Calculated properties

regular As-As bond with 2 added F atoms near the Al2O3/As-terminated In0.5Ga0.5As(001) interface, 1.2 Å into the In0.5Ga0.5As from interface 1, the upper As-terminated (001) face of In0.5Ga0.5As against Al2O3 | r2SCAN (remark: one site in one model; shallow levels aren't counted; the passivant doesn't stay bonded at the defect; the defect moves or rebonds away from this site; includes a wider rearrangement of the stack) | q (E_VBM ≤ EF ≤ E_CBM, In0.5Ga0.5As): 0.00 e